Fe2PtNi3 in P4/mmm, -1.6% biaxial strain in the (001) plane by PBEsol → out-of-plane strain normal to (001) 1.846 %
CHI3 in P63, at 3 GPa by optPBE-vdW → volume 25.7 Å³/atom
ordered Ta0.875Nb0.125 in Pmmm, no. 47 by MACE-MPA-0 (machine-learned potential) → minimum optical phonon frequency ω_min at the Γ point (imaginary modes negative) 53.34 cm-1
CaAu2GeS2Se2 in C2, -2.4% biaxial strain in the (100) plane by HSE06+D3 → conduction-band effective mass 0.29 m₀
TiMoCo8Al2 in P3m1 by r²SCAN (remark: doubtful) → formation energy -0.14 eV/atom
NaLaPb2O6 in P4/mmm, no. 123 by PBEsol+D3(BJ) (remark: doubtful: it includes the strain energy of another functional's geometry) → formation energy -1.64 eV/atom
4H-SnS2 in P63mc, +2% uniaxial strain along [11-20] by rev-vdW-DF2 → median optical transition energy 4.750 eV, E(ε) − E(0) 2.898 meV atom⁻¹, uniaxial stress (tension positive) 2.028 GPa
La3Pd2O7 in I4/mmm, no. 139 by MACE-MPA-0 (machine-learned potential) → volume 14.1 Å³/atom